First-principles data

Crystal & Space group & System & Functional & Average volume per atom [Å^3/atom] \\
\hline
ordered In0.75Ga0.25Te0.5Se0.5 & P3m1, #156 & biaxial ε_∥ = -2.4%, (0001) plane & r2SCAN+rVV10 & 30 \\